First-principles data

## Ba6Cd2In (Fmmm)
LDA results
shear elastic modulus: 11 GPa
modulus of elasticity in tension: 27 GPa